Calculated properties

copper [Fm-3m], C in an interstitial position paired with a vacancy
functional: LAK + defect scattering theory
residual resistivity in the dilute limit: 8.94 μΩ cm per at.%